crystal	system	theory	remark	core-level Hf 4f7/2 binding-energy shift (relative to the substrate's own line) [eV]
hydroxylated (-111) surface of monoclinic HfO2 with 2.3 terminal and 2.3 bridging OH groups per nm²	Hf atom (in Br2HHfO; bonded to O and 2 Br, and to 3 O of the surface) of the adsorbed product of the step O-HfBr3* + H2O → O-HfBr2(OH)* + HBr (earlier: HfBr4 binds at O-H and loses Br as HBr), θ = 0.76 nm⁻²	HSE06 ΔSCF on r2SCAN+rVV10 geometries	its lab check passed, but had no case like this; the product may have lower forms; less sure for a transition metal in a compound	0.42